We ran RPBE on fcc Ir Σ5 (001) twist grain boundary containing Si (one solute atom per 0.74 nm²) (remark: only its sign in r2SCAN was checked against measurements) and found that its Δ(2γ_int) per solute atom in the Rice-Wang model, solute at its most stable site on either fracture surface (negative = embrittling) is -1.07 eV.
When the gas-phase reaction Al(CH3CH2CH2CH2)(CH3)2 → AlH(CH3)2 + CH3CH2CHCH2 is calculated with transition-state theory on CCSD(T)//PBE0-D3(BJ) with Lindemann falloff (remark: the same calculation in ωB97M-V missed its lab check on main-group rates), the lg(k/s⁻¹) at 300 °C in 100 Pa of N₂ is 1.7.
When a substitutional carbon dopant adjacent to an interstitial hydrogen atom (C(Si)–Hᵢ) in diamond cubic Si (charge -1, C3v symmetry, local vibrational mode: the highest of 4, mainly a stretch of C-H) is calculated with DFT (r2SCAN), the kinetic energy distribution (KED) fraction for the H atom in the defect is 0.93, the kinetic energy distribution (KED) fraction for the C atom in the defect is 0.07 and the angle between ⟨111⟩ and the displacement of the defect H atom is 1 degrees.
When a surface Co atom (bonded to 7 Si, and to O of the adsorbate; 0.5 Å below the adsorbate-free surface's top heavy atom) beside intact adsorbed OH on uncovered (111) face of CoSi₂ with a terminal silicon–cobalt–silicon trilayer (coverage 0.91 per nm²) is calculated with r2SCAN+rVV10, the minimum Co–Si bond length is 2.29 Å, the longest Co–Si bond is 2.38 Å and the Co(surface)-O(adsorbate) bond distance is 2.13 Å.
We ran dielectric-dependent range-separated hybrid r2SCAN on Mo at the Se site of a free-standing 2H-phase Janus MoSSe monolayer and found that its favoured charge state q for E_F in the middle of the gap is 0.00 e, its most positive stable charge state is 1 e and its lowest accessible stable charge state q is -1 e.
When Al(CH3CH(CH2)CH3)Cl2 adsorbed on Al/Ir-terminated IrAl(110) is calculated with rev-vdW-DF2 (remark: this method missed its lab check), the adsorbate binding energy (negative = attractive) is -2.16 eV and the formation energy w.r.t. Al(s) + CH₄(g) + HCl(g) + H₂(g) is -1.78 eV.
We ran DFT (r2SCAN) on SnRhHf in P6̄2m, no. 189 (r2SCAN structure) and found that its average carrier speed at the Fermi level is 4.96 ×10⁵ m/s.
We ran r2SCAN+rVV10 with PBEsol's Born charges and ε∞ on rutile TiO2 with 1 Al for Ti and 1 Ta for Ti in 8 formula units (lowest arrangement found, (101) film clamped to the lattice of IrO2, space group P1, the ideal rutile cell's axes, single domain at 0 K and fixed strain) (remark: this method missed its lab check; for one orientation of the dopants; undoped rutile TiO2 comes out much too soft) and found that its lowest principal static dielectric constant is 74.7, its intermediate principal value of the static permittivity tensor is 86.6 and its maximum principal static relative permittivity is 152.
We ran DFT (r2SCAN) on InAs:C (F-43m, N_C = 5.6×10²⁰ cm⁻³, 3.12% of As sites) (periodic array of neutral dopants, at the undoped r2SCAN+rVV10 lattice, no spin-orbit coupling) (remark: the same calculation in HSE06 missed its lab check) and found that its calculated band-gap change ΔE_g for jellium hole doping of the pure host to the same carrier concentration is 0.010 eV, its optical bandgap increase of the undoped host with as many holes in a homogeneous neutralizing background is 0.405 eV, its m*_opt (undoped host + jellium, same hole concentration) is 0.476 m0 and its bare plasma energy of the undoped host with the same number of holes in jellium is 1.27 eV.
We ran r2SCAN+rVV10 on a gain peak (mostly the N-H stretch of hydrogen-bonded NH2 bonded to two Si) in the infrared difference spectrum (after less before, reacting groups only, field normal to the surface, 20 cm-1 line width) of the step N-H* + MoCl5 → N-MoCl4* + HCl on β-phase Si₃N₄ (0001) surface with areal densities of 6.0 NH₂/nm² and 6.0 NH/nm² (1.5 nm² cell) (remark: not checked against measurements; the product may have lower forms) and found that its increase in infrared intensity per cell (equivalent single line of the same height) is 89 km/mol.
When a Zn atom (bonded to 4 O; 3.10 Å from the defect) at an O vacancy holding one H (charge -1; as H on metal; the missing O was bonded to 1 In, 1 Ga and 1 Zn; nearest metals Ga at 1.7 Å, In at 2.1 Å, Zn at 2.5 Å, Ga at 2.9 Å and Ga at 3.1 Å) in amorphous oxide with a metal composition of In:Ga:Zn = 1:2:1 is calculated with DFT (r2SCAN) (remark: such values missed their lab check; a learned potential made the glass; it may ionize in a larger cell; metals trap two of the electrons, and in HSE06 such forms are almost never as stable as charge +1; the sign means little, as η is near 1), the ⁶⁷Zn quadrupolar coupling constant C_Q is -18.7 MHz and the η (EFG) is 0.93.
We ran PBEsol on r2SCAN+rVV10 geometries on a substrate-free Hf₀.₅Zr₀.₅O₂ film 5 cation layers thick, cut parallel to the (101) plane of the tetragonal P42/nmc crystal (indexed on a 3.6 × 3.6 × 5.2 Å cell, Hf and Zr in alternate planes, with 3 H2O taken up on each face per 45 Å² cell) (remark: not checked against measurements) and found that its total energy of the corresponding bulk phase relative to the bulk m-phase (P21/c) is 106.6 meV per cation.